Cs2MgSnTe4 [I-42m] / AMSET without the carriers' screening of phonons (r2SCAN's bands fitted to HSE06's, with spin-orbit coupling) / p-type carrier mobility at 900 K computed with AMSET 3 cm²/(V s) / (S²σ)_max for hole doping (AMSET, T = 900 K) 3.5 μW/(cm K²) / AMSET-predicted Seebeck coefficient α at n_h = 10¹⁹ cm⁻³ and T = 900 K 435 μV/K / maximum p-type thermoelectric figure of merit at 900 K (assumed κ_L) 0.27 / hole mobility μ_h at 900 K along the second-highest-mobility axis (AMSET) 4 cm²/(V s) / polar optical phonon scattering rate of holes in the pure crystal at 900 K 444.6 per ps
CsGaSe3 [No. 14] / AMSET without the carriers' screening of phonons (r2SCAN's bands fitted to HSE06's, with spin-orbit coupling) / p-type carrier mobility at 900 K computed with AMSET 0.0 cm²/(V s) / (S²σ)_max for hole doping (AMSET, T = 900 K) 0.8 μW/(cm K²) / AMSET-predicted Seebeck coefficient α at n_h = 10¹⁹ cm⁻³ and T = 900 K 515 μV/K / maximum p-type thermoelectric figure of merit at 900 K (assumed κ_L) 0.07 / hole mobility μ_h at 900 K along the second-highest-mobility axis (AMSET) 0.0 cm²/(V s) / polar optical phonon scattering rate of holes in the pure crystal at 900 K 1340.9 per ps
Zn3In2Te6 [No. 146] / AMSET without the carriers' screening of phonons (r2SCAN's bands fitted to HSE06's, with spin-orbit coupling) / p-type carrier mobility at 900 K computed with AMSET 15 cm²/(V s) / (S²σ)_max for hole doping (AMSET, T = 900 K) 13.7 μW/(cm K²) / AMSET-predicted Seebeck coefficient α at n_h = 10¹⁹ cm⁻³ and T = 900 K 429 μV/K / maximum p-type thermoelectric figure of merit at 900 K (assumed κ_L) 0.81 / hole mobility μ_h at 900 K along the second-highest-mobility axis (AMSET) 15 cm²/(V s) / polar optical phonon scattering rate of holes in the pure crystal at 900 K 154.0 per ps
Ag2InAlSe4 [I-4] / AMSET without the carriers' screening of phonons (r2SCAN's bands fitted to HSE06's, with spin-orbit coupling) / p-type carrier mobility at 900 K computed with AMSET 3 cm²/(V s) / (S²σ)_max for hole doping (AMSET, T = 900 K) 9.4 μW/(cm K²) / AMSET-predicted Seebeck coefficient α at n_h = 10¹⁹ cm⁻³ and T = 900 K 536 μV/K / maximum p-type thermoelectric figure of merit at 900 K (assumed κ_L) 0.60 / hole mobility μ_h at 900 K along the second-highest-mobility axis (AMSET) 3 cm²/(V s) / polar optical phonon scattering rate of holes in the pure crystal at 900 K 316.5 per ps